| Crystal | Symmetry | Case | Functional | Remark | Result |
|---|---|---|---|---|---|
| rhombohedral Re2TiW5 | R-3m | - | r²SCAN | - | width of the hyperbolic range of photon energy 0.00 eV; chroma C* 2; lightness L* 77; redness a* 2; yellowness b* 0.0; least plasma energy over polarisations 5.23 eV |
| trigonal Al4Co2O9 | P-3c1 | start: HSE06 | G₀W₀@HSE06 | - | least direct gap by G0W0 from HSE06 with spin-orbit coupling 4.55 eV; excess of the least direct gap over the band gap by G0W0 from HSE06 with spin-orbit coupling 0.02 eV |
| monoclinic AgCdInS3 | Cm | - | r²SCAN+rVV10 | - | volume 24.5 Å³/atom |
| monoclinic Cs7LiPb8 | C2/c | - | HSE | - | calculated least direct gap 1.01 eV; calculated band gap with spin-orbit coupling 0.88 eV |
| rhombohedral Ag3Au3Ge10P12 | R3m | - | r²SCAN+rVV10 | - | formation energy -0.06 eV/atom |
| KBa5Ru2H12OF | P4/m | - | r²SCAN | - | bulk modulus 50 GPa |
| ZnGa2GeN4 | Pmc21 | - | r²SCAN | - | volume 11.3 Å³/atom |
| tetragonal AsNbSi | P4/nmm | - | r²SCAN | - | density 6.69 g/cm³; energy above competing phases -73 meV/atom; cohesive energy 5.30 eV/atom; states at Fermi level 0.17 per eV per atom |
| rhombohedral AlBNP | R3m | - | HSE | - | calculated least direct gap 2.56 eV; density 3.01 g/cm³; energy above competing phases 206 meV/atom |
| PON | Cc | - | Boltzmann equation in r²SCAN | - | share of the lattice thermal conductivity that is tunnelling between modes at 300 K by the Boltzmann equation in r2SCAN 17.00 %; ratio of the best direction's lattice thermal conductivity to the worst's at 300 K by the Boltzmann equation in r2SCAN 1.92; lattice thermal conductivity in r2SCAN at 300 K in the worst direction 2.40 W/(m K); mean width of the phonons, as a share of their frequency, at 300 K by the Boltzmann equation in r2SCAN 3.50 %; mean lattice thermal conductivity at 300 K by the Boltzmann equation in r2SCAN 3.64 W/(m K) |
| Be2TeSe | I-42d | - | HSE06+D3 | - | calculated least direct gap 2.82 eV; calculated band gap with spin-orbit coupling 2.60 eV; density 4.99 g/cm³; energy above competing phases 25 meV/atom |
| orthorhombic Hf2Si3 | Pmmn | - | r²SCAN+rVV10 | - | bulk modulus 146 GPa |
| cubic BeCr2S4(100) surface | Fd-3m | - | r²SCAN | may be polar | surface energy 0.97 J/m2 |
| rhombohedral LaPb2SSe4SnTl | R3m | - | r²SCAN | - | calculated band gap 0.83 eV |
| ZnAlAsSe | R3m | temperature: 300, grain: 20 | r²SCAN+rVV10 | - | lattice thermal conductivity along c at 300 K by the Boltzmann equation in r2SCAN 16.57 W/(m K) |
| cubic Cu2LiSi | Fm-3m | - | r²SCAN | - | formation energy -0.21 eV/atom |
| tetragonal Ni4W | I4/m | - | r²SCAN | - | resistivity at 300 K of a square wire 8 nm wide in r2SCAN 28.3 μΩ cm |
| monoclinic PdS3Si | C2/m | - | HSE06, with r²SCAN's spin-orbit correction | - | calculated band gap in the photodiode 2.33 eV |
| hexagonal B8HgTi5(0001) surface | P-6m2 | - | r²SCAN | - | surface energy 1.82 J/m2 |
| Zn3MoO6 | R3 | - | r²SCAN+U | - | bulk modulus 102 GPa |
| tetragonal NZr2(211) surface | P4_2/mnm | - | r²SCAN | - | work function 3.15 eV |
| tetragonal NSn2Th | P4/nmm | - | r²SCAN+rVV10, from the Fermi surface | - | mean plasma frequency 6.05 eV |
| tetragonal AuB2Be4Cu9S20Si4 | I-4 | - | r²SCAN | - | density 4.04 g/cm³; energy above competing phases 45 meV/atom; cohesive energy 4.22 eV/atom |
| rhombohedral Bi7Te | R-3m | - | r²SCAN+rVV10, for the best-conducting or the mean polarisation | above a zero of ε1 at 0.56 eV that is too damped to count | energy of the lowest plasmon for the best-conducting or the mean polarisation 13.88 eV |